Simulation summary

DFT-r2SCAN predicts that a Ga atom (bonded to 4 O; to 5 O without the defect; 2.54 Å from the defect) at an O vacancy (charge 0; the missing O was bonded to 1 In, 2 Ga and 1 Zn; nearest metals Ga at 1.7 Å, Zn at 1.8 Å, In at 2.4 Å, Ga at 2.5 Å and Ga at 3.4 Å) in low-density amorphous InGaZnO4 (5.53 g/cm³) (remark: not checked against measurements; a learned potential made the glass; with the core hole its sign may differ) has an initial-state contribution to the Ga 1s binding energy shift from the average over Ga atoms in the defect-free film of -0.21 eV and a change in the atom's initial-state Ga 1s binding energy on introducing the defect of -0.13 eV.
rev-vdW-DF2 predicts that gaseous Zr(C15H39N4Si3)(NHtBu) (C15H39N4Si3 has SMILES C[Si](C)(C)[N-]CCN(CC[N-][Si](C)(C)C)CC[N-][Si](C)(C)C) (from the crystal with space group Cc, 2 formula units per primitive cell, an ordered model of a disordered crystal) has a total dipole moment of 2.10 D and a d_avg(Zr–N) of 2.198 Å.
r2SCAN-D4//ωB97X-D3(BJ) predicts that the reaction AlBrI2(g) + e⁻ → AlBrI⁺(g) + I⁻(g) + e⁻ (remark: not checked against measurements) has a thermochemical onset at 0 K of 7.75 eV.
r2SCAN+rVV10 gives an S atom (bonded to 6 F) of gaseous sulfur hexafluoride (SF6) (isolated, in vacuum) a S–F bond length of 1.57 Å.
rev-vdW-DF2 predicts that the CF3C(O)CC(CF3)O* fragmentation step giving CC(CF3)O* + CF3CO* on an Ru(0001) slab (remark: not checked against measurements) has a ΔEr (each adsorbed species calculated separately) of -0.11 eV.
ωB97M-V/SMD//B3LYP-D4 gives the third intermediate in the aqueous cleavage of the Si-N bond of Si(NH2)F2-N(SiH3)2 (a cluster model of silicon nitride) by HF with H3O⁺ (3 further explicit waters, etchant at 1 mol/L, its parts already together, associative path; at this point: adduct) a Si(central)–N(leaving) Wiberg index of 0.47, an intrinsic atomic orbital partial charge on the central silicon atom of 1.92 e, a net atomic charge of the leaving N from IAO population analysis of -1.08 e and a Si-O WBO (newly formed bond) of 0.47.
ωB97M-V//ωB97X-D3(BJ) predicts that the removal of one iodine atom from an isolated SiHFI molecule to leave SiHF (remark: not checked against measurements) has a bond cleavage energy at 0 K of 1.69 eV.
r2SCAN (VASP) predicts that Ge substituting for Si at the (111) coherent twin boundary in cubic Si (space group Fd-3m) (net charge 0 e) has a net atomic charge of Ge from Bader analysis, site nearest the fault plane of -0.4 e, a d_min(Ge–Si) at the site closest to the fault plane of 2.392 Å, an off-site shift Δr(Ge) at the site closest to the fault of 0.00 Å, a germanium Bader net charge away from the fault (bulk-like site) of -0.4 e, a shortest Ge–Si bond length far from the fault of 2.391 Å and an off-site shift Δr(Ge) at a site remote from the fault of 0.00 Å.
DFT-r2SCAN gives cubic Ge (space group Fd-3m) (tensile loading in the [221] direction, uniaxial stress state) a lowest vibrational frequency of a small supercell strained 17.5% in tension (rigid translations removed, imaginary shown as negative) of 1.94 THz.
r2SCAN-D4//ωB97X-D3(BJ) predicts that the gas-phase dissociative electron attachment e⁻ + Al(vinyl)Cl → Al(vinyl) + Cl⁻ (remark: not checked against measurements) has a thermochemical onset at 0 K of 0.33 eV.
scalar-relativistic r2SCAN gives a single gas-phase pair of neutral Li and K atoms (ΔE = E_pair − ΣE_atom, lowest electronic state identified) (remark: not checked against measurements) a pair interaction energy at an interatomic distance of 0.25 Å of 952.0 eV, a pair interaction energy at an interatomic distance of 0.3 Å of 656.2 eV, a pair interaction energy at an interatomic distance of 0.35 Å of 463.1 eV, a pair interaction energy at an interatomic distance of 0.4 Å of 334.5 eV, a pair interaction energy at an interatomic distance of 0.45 Å of 247.5 eV and a pair interaction energy at an interatomic distance of 0.5 Å of 188.0 eV.
DFT-PBEsol gives aluminum and tantalum co-doped HfO2, monoclinic P21/c polymorph, 3.12% and 3.12% of cation sites respectively (unstressed, disorder represented by a single Hf30AlTaO64 quasirandom cell) a tr(ε^S)/3 (static, relative) of 18.6, a lowest principal low-frequency permittivity at constant strain, electronic plus ionic of 15.3, an intermediate principal component of the static permittivity tensor (clamped) of 19.3 and a highest principal static relative permittivity at constant strain of 21.2.